DFT results

Within DFT (r2SCAN), the (1 1 1) face of La2Co2Ge2N (C2/m) is found to have a work function of 3.09 eV.
Within DFT (r2SCAN), RuSb3O7 (C2) is found to have a volume per atom of 13.6 Å3/atom.
TiNb3C4 (Cmmm) was studied in isotropic Eliashberg theory in r²SCAN, where its isotropic Migdal–Eliashberg critical temperature equals 11.0 K.
Within r²SCAN+rVV10, KGdS2 (R-3m) is found to have a density of 4.15 g/cm^3, an E_compound − E_competing phases of -190 meV atom⁻¹ and a cohesive energy (E_coh) of 5.00 eV atom⁻¹.
V5C2 (C2/c) was studied in DFT (r2SCAN), where its middle principal plasma frequency normalised by the highest equals 0.73, its solar absorptivity of a planar surface equals 40 %, its visible light transmittance of a film 10 nm thick equals 17 %, its −ε_1/ε_2 at 633 nm equals 0.00, its power reflection coefficient at 633 nm equals 57 % and its polarization-dependent reflectance difference (633 nm) equals 3 points.
Within DFT (r2SCAN), LaCu6Si2 (P4/mmm) is found to have a bulk modulus K of 124 GPa.
Y5Ge2O12 (C2/m) was studied in DFT (r2SCAN), where its density equals 5.38 g/cm^3, its E_compound − E_competing phases equals 36 meV atom⁻¹, its cohesive energy (E_coh) equals 6.44 eV atom⁻¹ and its total density of states (TDOS) at E_F equals 0.44 per eV per atom.
NiTeO4 (P2/c) was studied in r²SCAN+U, where its maximum local moment m_max equals 1.71 μB, its μ_0M_s equals 0.00 T and its energy of the lowest non-ferromagnetic order relative to the ferromagnetic state equals -9 meV per magnetic atom.
Ba4TiO6 (R-3c) was studied in hybrid DFT (HSE06), where its calculated band gap E_g equals 4.15 eV.
Within DFT (r2SCAN), the (0 0 1) face of La4C5Cl2 (C2/m) is found to have a work function of 2.59 eV.
LaFeSi (P4/nmm) was studied in DFT (r2SCAN), where its E_form equals -0.48 eV atom⁻¹.
Within r²SCAN+rVV10, the (0 1 0) face of Na2HgS2 (Pbca) is found to have a γ_surf of 0.39 J/m².
ZnMnCl4 (R-3m) was studied in r²SCAN+U+rVV10, where its magnetic moment equals 0.00 μ_B/atom.
Y3Al2Sn2 (Immm) was studied in r²SCAN+rVV10, where its bulk modulus K equals 73 GPa.
MgHgSeS (P3m1) (temperature: 300, mass of: Hg, mass: 112.4) was studied in Boltzmann equation in r²SCAN+rVV10, with Hg's mass set to 112.4, where its mean relative phonon linewidth at 300 K (BTE, r2SCAN, one element's mass changed) equals 8.15 %.
Within DFT (r2SCAN), the (1 0 2) face of defect chalcopyrite ZnGa2Se4 (I-4) is found to have a γ_surf of 0.53 J/m².